the Hf-Mo-Ag compound Hf₂MoAg (space group P4/mmm) was studied in DFT (r2SCAN), where its Hf 5d partial density of states at the Fermi level per eV per Hf atom equals 0.71, its Mo 4d partial density of states at the Fermi level per eV per Mo atom equals 0.81 and its Ag 4d partial density of states at the Fermi level per eV per Ag atom equals 0.079.
Ni₅P (nickel phosphide) (space group C2/m) was studied in DFT (r2SCAN), where its Ni 3d partial density of states at the Fermi level per eV per Ni atom equals 0.97 and its P 3p partial density of states at the Fermi level per eV per P atom equals 0.25.